Calculated properties

formula & case & method & remark & result \\
\hline
(111)-oriented TiN terminated by a full monolayer of fluorine instead of the next plane of nitrogen & reaction F* + Hf(NMe2)4 → NMe2* + HfF(NMe2)3 (Hf(NMe2)4 = tetrakis(dimethylamido)hafnium), 0.93 nm² periodic slab model & rev-vdW-DF2//r2SCAN+rVV10 & r2SCAN+rVV10 missed its lab check on barriers; crowded by its periodic images; the saddle may be that of another motion & activation barrier from the adsorbed state 1.77 eV; saddle-point energy relative to the isolated reactants 1.21 eV \\
bare Pt(111) slab & reaction [C4H7O]* + MoCl5 → Cl* + [C4H7O]MoCl4* at a full inhibitor layer of butanal (bound by butanal → C4H7O* + ½ H2; 5.4 per nm²), 1.67 nm² periodic slab model & rev-vdW-DF2//r2SCAN+rVV10 & not checked against measurements; an unconfirmed saddle; the adsorbed precursor is ionized, so this holds only at about one per cell; the reference layer relaxed to a lower form & activation barrier from the adsorbed state 2.19 eV \\
hydroxylated m-ZrO$_{2}$($\bar{1}$11), bridging OH coverage 4.5 nm⁻² & reaction Ru(C6H6)(chd) → Ru(C6H6)* + chd (Ru(C6H6)(chd) = (benzene)(1,3-cyclohexadiene)ruthenium), 1.33 nm² periodic slab model & r2SCAN+rVV10 & this method missed its lab check on barriers; a lower path may exist & activation barrier from the adsorbed state 2.10 eV; saddle-point energy relative to the isolated reactants 1.11 eV \\
bare Ru(0001) slab & reaction Ni(dmap)2 → C10H23N2NiO2* + H* (by C-H scission; Ni(dmap)2 = bis(1-dimethylamino-2-propoxo)nickel), 1.57 nm² periodic slab model & r2SCAN+rVV10 & this method missed its lab check on barriers; the adsorbed molecule has a nearly broken bond & activation barrier from the adsorbed state 0.50 eV \\
amorphous MoO$_{3}$ with 4.1 OH/nm² (model of the native oxide on Mo) & reaction MoCl5 → MoCl4* + Cl* at a full inhibitor layer of acetic acid (bound by AcOH + OH* → C2H3O2* + H2O; 4.1 per nm²), less one molecule per cell,, 1.46 nm² periodic slab model & r2SCAN+rVV10 & not checked against measurements; from a constrained structure, not a true saddle; may be too low, as electrons probably enter the slab's coarsely sampled conduction band; one patch of a glass that a learned potential made; the reference layer relaxed to a lower form & activation barrier from the adsorbed state 0.26 eV \\
amorphous WO3 with 4.1 OH per nm² (a model of tungsten's native oxide), carrying the product of O-H* + RuCp2 → O-Ru(C5H5)* + CpH & reaction Ru(C5H5)* + H2 → RuH* + CpH, 1.46 nm² periodic slab model & HSE06-D3(BJ)//r2SCAN+rVV10 & not checked against measurements; its electronic state is in doubt; one patch of a glass that a learned potential made; the precursor's own reaction is doubtful & activation barrier from the adsorbed state 1.19 eV; saddle-point energy relative to the isolated reactants 1.08 eV; reaction energy to the adsorbed products, relative to the separated reactants 0.10 eV; overall reaction energy, separated reactants to separated products 3.40 eV; byproduct desorption energy, E$_{des}$ 3.29 eV \\
a-Al$_{2}$O$_{3}$ (7.2 OH/nm²) & reaction O-H* + ZnEt2 → O-ZnEt* + C2H6 (ZnEt2 = diethylzinc) at a full inhibitor layer of aniline (bound by aniline + OH* → C6H6N* + H2O; 4.5 per nm²), less one molecule per cell,, 1.11 nm² periodic slab model & r2SCAN+rVV10 & not checked against measurements; crowded by its periodic images; one patch of a glass that a learned potential made; the slab has a lower form & activation barrier from the adsorbed state 0.84 eV \\
Si(100)(2×1) saturated with one NH$_{2}$/H pair per dimer (all NH$_{2}$ on one side of the row) & reaction Si-H* + MoOCl4 → Si-(MoOCl4·H)*, 1.18 nm² periodic slab model & HSE06-D3(BJ)//r2SCAN+rVV10 & r2SCAN+rVV10 missed its lab check on barriers; an electron probably moves on adsorption & activation barrier from the adsorbed state 1.10 eV \\